formula & symmetry & theory & small-sphere absorption in water over the 400–700 nm range [μm²/μm³] & small-sphere absorption in water over the 700–1350 nm range [μm²/μm³] \\
\hline
NiPtZnAl & P4mm & r2SCAN & 22 & 6.1 \\
Lu & R-3m & r2SCAN & 17 & 5.5 \\
Y2Zr3Rh2 & C2/m & r2SCAN & 16 & 4.9 \\
MgTiPt2 & P4/mmm & r2SCAN & 18 & 3.9 \\
ZrTiMo14 & Cmmm & r2SCAN & 9.8 & 3.6 \\
La2MgRh3Ga4 & P-4m2 & r2SCAN & 20 & 5.3 \\
NiTi2S4 & Fd-3m & r2SCAN & 23 & 6.9 \\
Mo5P4 & I4/m & r2SCAN & 9.4 & 4.1 \\
TaW3Mo8 & Cmmm & r2SCAN & 9.5 & 4.4 \\
CoRuIr2 & I4/mmm & r2SCAN & 6.5 & 2.4 \\
MoP2 & Cmc21 & r2SCAN & 6.7 & 2.1 \\
HoNiGe3 & Cmmm & r2SCAN & 14 & 4.3 \\
Ta2NbW5 & I4/mmm & r2SCAN & 13 & 4.4 \\
Mg5NiAu6 & Immm & r2SCAN & 12 & 2.9 \\
SrLa2B18 & P4/mmm & r2SCAN & 7.5 & 23 \\
MgZr4InN2 & P-6m2 & r2SCAN & 17 & 5.6 \\